Computed values

With PBEsol, we obtain for ⅔ H + ⅓ Br on Si(111) (remark: counted from the hydrogen-terminated face) an induced surface stress of 0.0765 N/m.